formula & system & theory & remark & result \\
\hline
reaction SiCl* + H* → HCl* + Si* on Si-terminated tetragonal MoSi2(112) precovered with 7.3 Si per nm² & periodic surface cell of 1.24 square nanometres & r²SCAN+rVV10//rev-vdW-DF2 & not checked against measurements; the surface itself rearranges; the layer rearranges into a lower form than its reference; the search may have missed a lower arrangement of the layer & reaction energy E_rxn, non-interacting separate adsorbates 1.63 eV \\
bare Mo(110) surface & reaction ZnEt2 → ZnC2H5* + C2H5* (ZnEt2 = diethylzinc), 1.12 nm² periodic slab model & optB88-vdW//r²SCAN+rVV10 & not checked against measurements & ΔE_rxn (separated reactants → adsorbed products) -2.35 eV \\
non-crystalline SiO2 with 4.1 surface OH per nm² & reaction O-H* + O-Si(nPr)(OMe)2* → (O)2Si(nPr)(OMe)* + MeOH (later ligand exchange; following O-H* + Si(nPr)(OMe)3 → O-Si(nPr)(OMe)2* + MeOH; the grafted Si is bonded to one O of the surface), 1.45 nm² simulation cell & rev-vdW-DF2//r²SCAN+rVV10 & not checked against measurements; one patch of a glass that a learned potential made & E_rxn to fully separated products 0.70 eV; reaction energy to the adsorbed products, before desorption 0.37 eV; desorption energy of the gaseous product 0.33 eV \\
amorphous Al2O3 with 7.2 OH per nm² & reaction O-H* + AlMe2(OiPr) → O-AlMe2* + iPrOH (AlMe2(OiPr) = isopropoxodimethylaluminium), 1.11 nm² cell & rev-vdW-DF2//r²SCAN+rVV10 & not checked against measurements; includes a surface proton's move; one patch of a glass that a learned potential made; the slab has a lower form & ΔE_rxn (separated reactants → adsorbed products) -2.16 eV; reaction energy from the separated reactants to the separated products -1.56 eV; desorption energy of the gaseous by-product 0.61 eV \\
the reaction CH3N(CH2)CH2CHN(C)CH3* → CH3N(C)CHCH2N(CH2)CH2* + H* on Al/Co-terminated CoAl(110) & - & RPBE//rev-vdW-DF2 & not checked against measurements & reaction energy E_rxn, non-interacting separate adsorbates -0.01 eV \\
amorphous InGaZnO4 with 6.9 OH per nm² & reaction O-ZrCl3* + H2O → O-ZrCl2(OH)* + HCl (co-reactant's ligand exchange; following O-H* + ZrCl4 → O-ZrCl3* + HCl; the grafted Zr is bonded to one O and one OH of the surface), 1.16 nm² cell & HSE06-D3(BJ)//r²SCAN+rVV10 & not checked against measurements; one patch of a glass that a learned potential made; other bonds change too; the reference surface relaxed to a lower form & reaction energy from separated reactants to separated products 0.54 eV; reaction energy excluding product desorption (separated reactants to adsorbed products) 0.14 eV; desorption energy of the gaseous product 0.40 eV \\
bare Ru(0001) surface & reaction NMe2* → NMe* + CH3* (ligand's decomposition on a metal; following HNMe2 → NMe2* + H), 1.01 nm² simulation cell & rev-vdW-DF2//r²SCAN+rVV10 & not checked against measurements & reaction energy, E(products) − E(reactants) -0.90 eV; reaction energy to the product, at the best site found -1.00 eV \\
Si(100)-(2×1), with one F on each dimer atom & etch step (*Si)2GeF2 + F2(g) → (*Si)GeF3 + *SiF (F2 breaking the Ge-Si back bond; once the site has reacted with 1 F2; Ge in place of the reacting Si atom), 1.18 nm² cell & ωB97M-V//r²SCAN+rVV10 & not checked against measurements; a ligand bridges two atoms, which the equation doesn't show; other bonds change too & energy of reaction, separated reactants to product -5.96 eV \\
bond scission of adsorbed NH3 that gives NH2* and H* on tungsten (110) & - & RPBE//rev-vdW-DF2 & not checked against measurements & reaction energy E_rxn, non-interacting separate adsorbates -0.72 eV \\
H-terminated GaN(0001) apart from the reaction site & reaction Ga(CH3)3(g) + NH2* → NH(Ga(CH3)2)* + CH4(g) (exchange with a surface group; the two bonds swap partners) at a surface Ga atom, H coverage of 3/4 monolayer, adjacent Ga-H group, surface supercell of 1.05 nm² & HSE06-D3(BJ)//r²SCAN+rVV10 & not checked against measurements; other bonds change too; the surface rearranged as it relaxed & reaction energy from separated reactants to separated products -1.05 eV; reaction energy excluding product desorption (separated reactants to adsorbed products) -1.20 eV; desorption energy of the gaseous product 0.15 eV \\
the reaction SiCl2N(C(CH3)(NCH(CH3)2))(CH(CH3)2)* → iPr-amd* + SiCl2* on Si-terminated CoSi2(111) & iPr-amd: N,N'-diisopropylacetamidinate & RPBE//rev-vdW-DF2 & not checked against measurements & reaction energy E_rxn, non-interacting separate adsorbates 0.11 eV \\
F-covered Nb(110) (3.3 F atoms per nm² on the terrace) & etch step *NbOF + *F → NbOF2(g) (the Nb is an adatom, and takes F from the terrace), in-plane supercell area: 1.23 nm2 & rev-vdW-DF2//r²SCAN+rVV10 & not checked against measurements; the open-shell product is less sure & ΔE to the separated products 4.41 eV \\
transformation of surface-bound Ti(NH)I3 into surface-bound Ti(HI)NI2 on the nitrogen/titanium-terminated (100) face of TiN & - & RPBE//rev-vdW-DF2 & this method puts whole depositions too far uphill; a bond is so stretched that an adsorbate may be little more than its pieces & reaction energy E_rxn, non-interacting separate adsorbates 2.12 eV \\
the reaction AlH(N(CH3)2)* → AlH* + N(CH3)2* on Al-terminated θ-CuAl2(001) & - & optB88-vdW//rev-vdW-DF2 & this method puts whole depositions too far uphill & reaction energy E_rxn, non-interacting separate adsorbates 0.51 eV \\
the reaction CH3CH2C* → CH3CHC* + H* on Al/Sc-terminated Al3Sc(111) & - & r²SCAN+rVV10//rev-vdW-DF2 & not checked against measurements & reaction energy E_rxn, non-interacting separate adsorbates -0.36 eV \\
the reaction SiH2Cl* → SiH2* + Cl* on Si-terminated ZrSi2(021) (axes c < a < b) & - & RPBE//rev-vdW-DF2 & not checked against measurements & reaction energy E_rxn, non-interacting separate adsorbates -0.41 eV \\
TiBr4(ad) + Al(N(CH3)2)3(ad) → TiBr3(ad) + Al(N(CH3)2)3Br(ad) on Al3Ti(110) (Al-terminated) & - & optB88-vdW//rev-vdW-DF2 & this method puts whole depositions too far uphill; the program warned about an electronic state & reaction energy E_rxn, non-interacting separate adsorbates 0.37 eV \\
surface step RuO(OH)(ads) → RuO2(ads) + H(ads) on CsCl-structured RuSi(110) with mixed Ru/Si termination & - & rev-vdW-DF2 & this method puts whole depositions too far uphill; the surface itself rearranges & reaction energy E_rxn, non-interacting separate adsorbates -0.32 eV \\
bond scission of adsorbed CHCHCHCHCHO that gives CHCHCHCHCO* and H* on rhodium (111) & - & rev-vdW-DF2 & not checked against measurements & reaction energy E_rxn, non-interacting separate adsorbates -0.44 eV \\
Mo(NH2)I* → Mo(NH)I* + H* on the Mo/N-terminated β-Mo2N(001) surface & - & optB88-vdW//rev-vdW-DF2 & this method puts whole depositions too far uphill; the program warned about an electronic state & reaction energy E_rxn, non-interacting separate adsorbates 0.07 eV \\
the reaction AlCpI* → AlI* + (Cp)* on Al-terminated Al3Ta(110) & - & optB88-vdW//rev-vdW-DF2 & this method puts whole depositions too far uphill; the surface itself rearranges & reaction energy E_rxn, non-interacting separate adsorbates 0.33 eV \\
bond scission of adsorbed CH2C that gives CHC* and H* on platinum (111) & - & r²SCAN+rVV10//rev-vdW-DF2 & not checked against measurements & reaction energy E_rxn, non-interacting separate adsorbates 0.76 eV \\
H-elimination step cyclo[CH2CH2CHCHCH2CHCHCH]* → cyclo[CH2CHCHCH2CHCHCHCH]* + H* on an Cu(111) slab & - & RPBE//rev-vdW-DF2 & not checked against measurements & reaction energy E_rxn, non-interacting separate adsorbates 0.90 eV \\
non-crystalline HfO2 with 6.7 surface OH groups per square nanometer & reaction O-H* + AlMe2(OiPr) → O-AlMe2* + iPrOH (AlMe2(OiPr) = isopropoxodimethylaluminium), 1.19 nm² periodic slab model & HSE06-D3(BJ)//r²SCAN+rVV10 & not checked against measurements; one patch of a glass that a learned potential made & ΔE_rxn (separated reactants → adsorbed products) -2.36 eV; reaction energy from the separated reactants to the separated products -1.83 eV; desorption energy of the gaseous by-product 0.53 eV \\
the reaction TiCpCl3* + Si* → TiCpCl2* + SiCl* on Si-terminated C49-TiSi2(021) (axes a < c < b) & - & optB88-vdW//rev-vdW-DF2 & this method puts whole depositions too far uphill; the surface itself rearranges & reaction energy E_rxn, non-interacting separate adsorbates -1.66 eV \\
organosilicate glass (SiCOH) with two methyl groups to three Si (modelled as Si27C18O45H54) & reaction Si-O + HCl → Si-Cl + H-O of one molecule with one Si-O bond, mean over 3 typical bonds & rev-vdW-DF2 on r²SCAN+rVV10 geometries & the same calculation in r2SCAN+rVV10 missed its lab check on reaction energies; the glass is a bond-switching model & net reaction energy E_rxn (reference: molecule in vacuum and empty glass matrix, negative values favorable) 0.49 eV \\
otherwise hydrogen-terminated Si(110) surface & reaction Cl* + H* → HCl(g) (recombinative desorption) at two top atoms that surface each other across a trough (Si-Cl and Ge-H), 1.25 nm² simulation cell & HSE06-D3(BJ)//r²SCAN+rVV10 & not checked against measurements & E_rxn to fully separated products 2.87 eV; reaction energy to the adsorbed products, before desorption 2.61 eV; desorption energy of the gaseous product 0.26 eV \\
reaction cyclo[CH(SiI2)CHCHCHCH]* → cyclo[CH(SiI)CHCHCHCH]* + I* on Si-terminated Mo3Si(110) & - & optB88-vdW//rev-vdW-DF2 & not checked against measurements & reaction energy E_rxn, non-interacting separate adsorbates 0.21 eV \\
a-Si3N4 with 4.3 NH2/nm² and 4.3 NH/nm² & reaction N-H* + GeH4 → N-GeH3* + H2, 1.16 nm² periodic slab model & optB88-vdW//r²SCAN+rVV10 & not checked against measurements; its edge-sharing tetrahedra may be unusually reactive; one patch of a glass that a learned potential made; the slab has a lower form & ΔE_rxn (separated reactants → adsorbed products) -0.22 eV; reaction energy from the separated reactants to the separated products -0.10 eV; desorption energy of the gaseous by-product 0.13 eV \\
amorphous TiO2 with 4.1 OH per nm² & reaction O-H* + RuCp2 → O-Ru(C5H5)* + CpH (RuCp2 = bis(cyclopentadienyl)ruthenium), 1.46 nm² cell & optB88-vdW//r²SCAN+rVV10 & not checked against measurements; one patch of a glass that a learned potential made & ΔE_rxn (separated reactants → adsorbed products) 0.19 eV; reaction energy from the separated reactants to the separated products 0.71 eV; desorption energy of the gaseous by-product 0.53 eV \\
WO2F2(ads) → WO2F(ads) + F(ads) on Si-terminated tetragonal WSi2(112) & - & RPBE//rev-vdW-DF2 & this method puts whole depositions too far uphill & reaction energy E_rxn, non-interacting separate adsorbates -0.92 eV \\
the reaction RuCl(CO)* → RuCl* + CO* on Al-terminated RuAl(100) precovered with 5.6 I per nm² & 1.07 nm² cell & r²SCAN+rVV10//rev-vdW-DF2 & this method puts whole depositions too far uphill; the surface itself rearranges & reaction energy E_rxn, non-interacting separate adsorbates 1.00 eV \\